Task: estimate the SevenNet-0 (machine-learned potential) result for the (11-20) surface of GaAlSb2 (space group R3m) (4.3 Å film).
Answer: surface energy 0.33 J/m2

Task: estimate the PBE+D3 result for the (10-10) surface of LiC6 (space group P6/mmm) (14.9 Å film) (remark: doubtful: it includes the strain energy of another functional's geometry).
Answer: surface energy 4.06 J/m2

Task: estimate the DFT-PBEsol result for CdZnO₂(110) surface (space group P4/mmm, #123) (9.1 Å thick layer).
Answer: surface energy 0.50 J/m2

Q: What does PET-MAD-S 1.6 (machine-learned potential) give for the (101) surface of Ta2Co (space group I4/mcm) (9.7 Å film)?
A: The surface energy is 2.98 J/m2.

Task: estimate the PET-OMAD-S (machine-learned potential) result for α-elemental gallium(010) surface (3.9 Å thick layer).
Answer: surface energy 0.71 J/m2
Experimentally, Ga (Cmce) has a mean surface energy of 0.77 J/m² (293 K).

Q: What does SevenNet-0 (machine-learned potential) give for TaWMo(100) surface (space group I4mm, #107) (9.5 Å thick layer)?
A: The surface energy is 3.44 J/m2.

Task: estimate the EAM (force field) result for CoNi₃(0001) surface (space group P6₃/mmc, #194) (4.0 Å thick layer).
Answer: surface energy 2.44 J/m2

Task: estimate the DFT-PBE result for GaAlNAs(11-20) surface (space group P3m1, #156) (3.6 Å thick layer).
Answer: surface energy 0.07 J/m2

Q: What does MACE-MPA-0 (machine-learned potential) give for fcc cobalt metal(111) surface (10.2 Å thick layer)?
A: The surface energy is 2.26 J/m2.
In experiments on Co (Fm-3m), the mean surface energy is 2.282 J/m² (high temperature, near melting point).

Q: What does PBEsol+D3(BJ) give for the (100) surface of SrCu2Sb2 (space group P4/nmm) (9.1 Å film) (remark: doubtful: it includes the strain energy of another functional's geometry)?
A: The surface energy is 1.17 J/m2.

Q: What does SevenNet-l3i5+D3(BJ) (machine-learned potential) give for the (100) surface of HfZrO4 (space group P21) (15.1 Å film)?
A: The surface energy is 1.87 J/m2.

Task: estimate the MACE-MPA-0+D3(BJ) (machine-learned potential) result for AlGaAs₂(010) surface (space group Cm, #8) (17.9 Å thick layer).
Answer: surface energy 0.80 J/m2

Task: estimate the DFT-PBEsol result for HfTiN(100) surface (space group Pmn2₁, #31) (7.8 Å thick layer).
Answer: surface energy 2.70 J/m2

Q: What does DFT-PBE give for Zn₂SeS(100) surface (space group Pmn2₁, #31) (5.8 Å thick layer) (remark: doubtful: it includes the strain energy of another functional's geometry)?
A: The surface energy is 0.39 J/m2.

Q: What does PET-OMat-S (machine-learned potential) give for the (010) surface of PdNiGeSi (space group Pmc21) (6.1 Å film)?
A: The surface energy is 1.30 J/m2.

Q: What does PET-OMat-S (machine-learned potential) give for RuNi₂Si₆(100) surface (space group I4/mmm, #139) (3.9 Å thick layer)?
A: The surface energy is 1.28 J/m2.

Q: What does PET-MAD-S 1.6 (machine-learned potential) give for Zr₂Rh(101) surface (space group I4/mcm, #140) (8.4 Å thick layer)?
A: The surface energy is 1.87 J/m2.

Task: estimate the DFT-PBEsol result for TaNb₂CN₂(010) surface (space group Imm2, #44) (4.4 Å thick layer) (remark: doubtful: it includes the strain energy of another functional's geometry).
Answer: surface energy 1.65 J/m2

Task: estimate the MACE-MPA-0 (machine-learned potential) result for hexagonal cadmium(II) telluride(10-10) surface (4.0 Å thick layer).
Answer: surface energy 0.14 J/m2

Q: What does DFT-PBEsol give for InGaNSb(11-20) surface (space group R3m, #160) (5.8 Å thick layer)?
A: The surface energy is 0.49 J/m2.

Task: estimate the DFT (LDA) result for GaInSb₂(11-20) surface (space group P3m1, #156) (4.4 Å thick layer).
Answer: surface energy 0.46 J/m2

Q: What does DFT-PBE give for t-hafnium(IV) oxide(100) surface (14.1 Å thick layer) (remark: doubtful: it includes the strain energy of another functional's geometry)?
A: The surface energy is 1.13 J/m2.

Task: estimate the revPBE result for Sc₄InN₅(110) surface (space group I4/mmm, #139) (6.8 Å thick layer) (remark: doubtful: it includes the strain energy of another functional's geometry).
Answer: surface energy 0.97 J/m2

Task: estimate the DFT-PBEsol result for the (100) surface of MnFeGe4 (space group I422) (8.8 Å film).
Answer: surface energy 1.71 J/m2

Task: estimate the DFT-PBE result for Zr₃Ta₂C₅(100) surface (space group R-3m, #166) (8.4 Å thick layer).
Answer: surface energy 4.01 J/m2

Task: estimate the rigid-ion Morse (force field) result for α-PbO2-type tin(IV) oxide(100) surface (space group Pbcn, #60) (7.2 Å thick layer).
Answer: surface energy 2.63 J/m2

Task: estimate the DFT-PBEsol result for CaF2-type platinum dialuminide(110) surface (12.5 Å thick layer).
Answer: surface energy 1.51 J/m2

Task: estimate the DFT-PBE result for arsenopyrite iron arsenide sulfide(010) surface (11.2 Å thick layer) (remark: doubtful: it includes the strain energy of another functional's geometry).
Answer: surface energy 1.18 J/m2

Task: estimate the DFT-PBE result for disodium acetylide(110) surface (space group I4₁/acd, #142) (7.2 Å thick layer).
Answer: surface energy 0.44 J/m2

Q: What does DFT-PBE give for B20 ruthenium monosilicide(001) surface (9.4 Å thick layer) (remark: doubtful: it includes the strain energy of another functional's geometry)?
A: The surface energy is 2.04 J/m2.

Task: estimate the DFT-PBEsol result for Li₂AuGa(110) surface (space group F-43m, #216) (4.4 Å thick layer).
Answer: surface energy 0.81 J/m2

Q: What does PBE+D3 give for aluminium arsenide(110) surface (18.1 Å thick layer) (remark: doubtful: it includes the strain energy of another functional's geometry)?
A: The surface energy is 0.91 J/m2.